r2SCAN+rVV10 predicts that LiBaBiSe3 (P21/m) has a shortest Li–Se distance of 2.55 Å, a shortest Bi–Se distance of 2.91 Å and a shortest Ba–Se distance of 3.29 Å.
r2SCAN+U+rVV10 gives Na2MnBr6 (P2_1/c, monoclinic) a shortest Mn–Br distance of 2.48 Å and a shortest Na–Br distance of 2.96 Å.
DFT (r2SCAN) predicts that NiCuZn2 (P4/mmm, tetragonal) has a shortest Ni–Zn distance of 2.49 Å and a shortest Cu–Zn distance of 2.58 Å.
DFT (r2SCAN) gives Ru2SbAs3 (Pm) a shortest Ru–As distance of 2.44 Å and a shortest Ru–Sb distance of 2.59 Å.
DFT (r2SCAN) gives Sr2IrAu3Sn4 (P-4m2, tetragonal) a shortest Au–Sn distance of 2.69 Å, a shortest Ir–Sn distance of 2.69 Å and a shortest Sr–Ir distance of 3.56 Å.
r2SCAN+rVV10 gives C28H28CoN2O12 (P-1, triclinic) a shortest H–O distance of 0.97 Å, a shortest H–C distance of 1.08 Å, a shortest C–O distance of 1.25 Å, a shortest N–C distance of 1.34 Å, a shortest C–C bond length of 1.37 Å and a shortest Co–O distance of 2.10 Å.
DFT (r2SCAN) gives ScZr2Fe (Immm) a shortest Zr–Fe distance of 2.60 Å and a shortest Sc–Fe distance of 2.96 Å.
DFT (r2SCAN) predicts that YPt5Si (P4/mmm, tetragonal) has a shortest Pt–Si distance of 2.47 Å and a shortest Y–Pt distance of 2.83 Å.
DFT (r2SCAN) predicts that YPtSn3 (Cmmm, orthorhombic) has a shortest Pt–Sn distance of 2.54 Å and a shortest Y–Pt distance of 3.42 Å.
DFT (r2SCAN) predicts that TbIr3B2 (P6/mmm) has a shortest Ir–B distance of 2.22 Å and a shortest Tb–Tb bond length of 3.12 Å.
DFT (r2SCAN) gives Hf2Rh5P (Pbam, orthorhombic) a shortest Rh–P distance of 2.46 Å and a shortest Hf–Rh distance of 2.65 Å.
DFT (r2SCAN) gives Tl2CrPu3O12 (C2/m, monoclinic) a shortest Pu–O distance of 1.90 Å, a shortest Cr–O distance of 1.91 Å and a shortest Tl–O distance of 2.79 Å.
DFT (r2SCAN) gives Ti5VN6 (C2/m, monoclinic) a shortest Ti–N distance of 2.09 Å and a shortest V–N distance of 2.11 Å.
DFT (r2SCAN) gives Ti4V4Mo3 (C2/m) a shortest V–Mo distance of 2.60 Å and a shortest Ti–Mo distance of 2.61 Å.
DFT (r2SCAN) predicts that ScPd8Sn2 (Immm, orthorhombic) has a shortest Pd–Sn distance of 2.68 Å and a shortest Sc–Pd distance of 2.75 Å.
r2SCAN+rVV10 gives Rb2PoSe4 (C2/m, monoclinic) a shortest Se–Se bond length of 2.39 Å, a shortest Po–Se distance of 2.90 Å and a shortest Rb–Se distance of 3.48 Å.